Calculated properties

H-terminated Si(111) with one H per top-layer Si atom, etch step (*Si)Si(OH)3 + OH(g) → *Si• + Si(OH)4(g) (OH• breaking the last Si-Si back bond; once the site has reacted with 2 H2O), 1.15 nm² cell by r²SCAN+rVV10 (remark: not checked against measurements) => reaction energy from the separated reactants to the separated products -3.51 eV
decomposition of chemisorbed or physisorbed TiNF3 to surface-bound TiNF2 and F on N/Ti-terminated TiN(100) by rev-vdW-DF2 (remark: this method puts whole depositions too far uphill) => ΔrE for separately adsorbed species 0.61 eV
dehydrated surface of amorphous SiO2 bearing strained, exposed Si centers and 1.4 free OH groups per square nanometer, reaction BuSH → SBu* + H* (by S-H scission, opening one of the surface's Si-O bonds; BuSH = butanethiol), 1.45 nm² cell by r²SCAN+rVV10 (remark: not checked against measurements; one patch of a glass that a learned potential made; the slab has a lower form) => reaction energy with the products still adsorbed, referenced to the separated reactants -2.00 eV
amorphous Si3N4, surface groups: 4.3 NH2/nm² + 4.3 NH/nm², reaction AlH3(NMe3) → AlH3* + NMe3 (AlH3(NMe3) = trihydrido(trimethylamine)aluminium), 1.16 nm² cell by ωB97M-V//r²SCAN+rVV10 (remark: not checked against measurements; its edge-sharing tetrahedra may be unusually reactive; one patch of a glass that a learned potential made; the slab has a lower form) => reaction energy with the products still adsorbed, referenced to the separated reactants -0.96 eV, reaction energy from the separated reactants to the separated products -0.31 eV, ΔE_des (gaseous product) 0.65 eV
breakdown of CH3CH(C)NC(CH3)O already adsorbed on cobalt (0001) into CH3C(O)N* and CH3CHC* by optB88-vdW//rev-vdW-DF2 (remark: not checked against measurements) => ΔrE for separately adsorbed species -0.33 eV
formation of acac* and Si(CH3)2* from Si(CH3)2(OC(CH3)(CHC(CH3)(O)))* on the (0001) surface of ruthenium, acac: acetylacetonate by optB88-vdW//rev-vdW-DF2 (remark: not checked against measurements) => ΔrE for separately adsorbed species 0.11 eV
formation of MoOCl2* and OH* from MoO(OH)Cl2* on (10-11)-oriented hexagonal MoSi2 with a terminating Si layer by rev-vdW-DF2 (remark: this method puts whole depositions too far uphill) => ΔrE for separately adsorbed species -0.89 eV
Al(CH3CH(CH2)CH3)3 + CoCl2 → Al(CH3CH(CH2)CH3)3Cl + CoCl (all species adsorbed, CoAl(110), Al/Co termination) by r²SCAN+rVV10//rev-vdW-DF2 (remark: this method puts whole depositions too far uphill; the energy of spin polarization is rev-vdW-DF2's; the program warned about an electronic state; the slab's lower magnetic state isn't used) => ΔrE for separately adsorbed species 0.28 eV